Calculated properties

Q: What does rVV10 give for hexagonal Mo1 S8 W3 in P-6m2 (remark: without LO-TO splitting)?
A: The highest Γ-point phonon frequency is 424 cm⁻¹.

Q: What does HSE06 hybrid DFT give for rhombohedral Cl6 Li2 Rb1 Y1 in R-3 (sheared by +3.6% between the [0001] and [1-100] axes) (remark: without LO-TO splitting)?
A: The highest Γ-point phonon frequency is 315 cm⁻¹.

Task: estimate the MACE-MPA-0 (machine-learned potential) result for D022 VPd3 in I4/mmm (+1% biaxial strain in the (001) plane) (remark: without LO-TO splitting).
Answer: highest Γ-point phonon frequency 189 cm⁻¹

Q: What does PET-OMAD-S (machine-learned potential) give for tetragonal Se4 V1 Y1 in I41/amd (remark: without LO-TO splitting)?
A: The highest Γ-point phonon frequency is 385 cm⁻¹.